GGA-PBE run on LaFe3Al (P4/nmm) finished: volume per atom = 17.9 Å³ per atom
r2SCAN meta-GGA run on LiAgO2 (C2/m) finished: volume per atom = 10.9 Å³ per atom
r²SCAN+rVV10 run on TaNCl2 (P2_1/m) finished: volume per atom = 24.4 Å³ per atom
r²SCAN+U run on NiMnI4 (Imma) finished: magnetic moment per atom = 0.00 μB per atom
r2SCAN meta-GGA run on Re5OsC2 (P-6m2) finished: magnetic moment per atom = 0.00 μB per atom
HSE06 hybrid DFT run on K4CdAs2 (R-3m) finished: calculated minimum direct energy gap = 1.33 eV
r2SCAN meta-GGA run on HfNbBe4 (F-43m) finished: calculated density = 6.94 g/cm^3, formation energy ΔEcp relative to the most competing phases = 70 meV per atom, atomization energy per atom = 4.82 eV/atom, electronic DOS g(EF) = 0.54 per eV per atom
HSE06 hybrid DFT run on Cs2Tl5Br7 (R-3m) finished: calculated minimum direct energy gap = 3.64 eV
r²SCAN+rVV10 run on MnGeTe2 (P4/nmm) finished: maximum local moment m_max = 4.13 Bohr magnetons, magnetisation μ0M = 0.00 T, energy gain of the FM state over the most stable alternative spin configuration = -406 meV per magnetic atom
r2SCAN meta-GGA run on LaMg3P3 (P-31m) finished: volume per atom = 23.8 Å³ per atom
r²SCAN+rVV10 run on Sb2SeS (P3m1) finished: ΔHf = -0.21 eV/atom
r2SCAN meta-GGA run on Y2PtAs2 (P63/mmc) finished: ΔHf = -1.52 eV/atom
r²SCANh run on Y3AlO6 (R-3) finished: volume per atom = 13.0 Å³ per atom
r2SCAN meta-GGA run on Li3Ni2Si2 (R-3m) finished: calculated density = 3.92 g/cm^3, formation energy ΔEcp relative to the most competing phases = -29 meV per atom, atomization energy per atom = 3.77 eV/atom, electronic DOS g(EF) = 0.31 per eV per atom
r²SCAN+rVV10 run on VMnNi2Sb2 (P-4m2) finished: volume per atom = 16.7 Å³ per atom
r²SCAN+U run on Li2FeF5 (C2/c) finished: maximum local moment m_max = 4.06 Bohr magnetons, magnetisation μ0M = 0.00 T, energy gain of the FM state over the most stable alternative spin configuration = -18 meV per magnetic atom